Calculated properties

Task: estimate the r2SCAN molecular dynamics result for one impact of a neutral 15 eV Ar atom on single WS2 sheet (perpendicular impact 0.1 Å from the topmost W atom, incidence line passing top-layer S atoms at 1.77 Å and 1.80 Å, substrate T = 0 K, depth referenced to the highest host atom, negative values above it) (remark: one trajectory, not a mean).
Answer: r(projectile–nearest atom) at t = 1.3 fs 3.73 angstrom, r(projectile–nearest atom) at t = 8.9 fs 3.18 angstrom, r(projectile–nearest atom) at t = 16.7 fs 2.67 angstrom, r(projectile–nearest atom) at t = 25.2 fs 2.28 angstrom, r(projectile–nearest atom) at t = 31.6 fs 2.16 angstrom and r(projectile–nearest atom) at t = 50.4 fs 2.33 angstrom

Task: estimate the r2SCAN molecular dynamics result for one impact of a neutral 5 eV H atom on bare (0001) surface of β-Si3N4 in a reconstructed form (0° off-normal, 0 K slab, initial line of flight 1.78 Å from N (z = 0.8 Å) and 0.46 Å from Si (z = 1.9 Å), depth z positive into the slab from the outermost host atom) (remark: one trajectory, not a mean).
Answer: r(projectile–nearest atom) at t = 12.6 fs 1.81 angstrom, r(projectile–nearest atom) at t = 14.8 fs 2.17 angstrom, r(projectile–nearest atom) at t = 16.9 fs 1.89 angstrom, r(projectile–nearest atom) at t = 19 fs 1.82 angstrom, r(projectile–nearest atom) at t = 23.3 fs 2.29 angstrom and r(projectile–nearest atom) at t = 25.4 fs 2.73 angstrom